Computed values

## full-Heusler TaFe2Al (Fm-3m)
r2SCAN results
a-axis length: 5.866 Å
D$_{calc}$: 10.52 g/cc
average distance from each atom to its closest neighbor: 2.540 Å
shortest Ta–X distance (X in the first shell): 2.540 Å
largest Ta–ligand distance in the first coordination shell: 2.540 Å

## ZnNaRbS$_2$ (C2/c), +5.4% shear strain between [010] and [100]
HSE06 results
calculated E$_g$: 3.39 eV

## In$_2$CuAgAu$_2$ (C2)
PBEsol results
mean atomic volume: 18.0 Å³/atom

## NiPtZr$_2$Ge$_2$ (P$\bar{4}$m2)
PET-OMat-S (machine-learned potential) results
c$_{44}$: 76.17 GPa
Poisson's ratio from the Hill-averaged bulk and shear moduli: 0.288
longitudinal wave velocity of the polycrystalline aggregate: 5.158 km s⁻¹
polycrystalline shear wave velocity: 2.815 km s⁻¹
elastic-constant Debye temperature T$_D$: 353.6 K

## Sc4Mo4Sn3Ge (I4mm), on the lattice of Sc4Nb4Sn3Ge
PET-OMat-S (machine-learned potential) results
frequency of the lowest Γ-point optical mode (negative values denote imaginary frequencies): -39.41 cm⁻¹

## GaIn$_3$Se$_2$S$_2$ (R3m), +1% biaxial strain in the (0001) plane
r²SCAN+D3(BJ) results
remark: without LO-TO splitting
top zone-centre optical mode: 285 cm⁻¹

## Co$_3$Si (P6$_3$/mmc), +2.4% uniaxial strain along [0001]
r2SCAN results
mean atomic volume: 10.3 Å³/atom

## Ni$_6$SiGa (P4/mmm)
vdW-DF-C09 results
remark: doubtful: it includes the strain energy of another functional's geometry
formation enthalpy: -0.39 eV per atom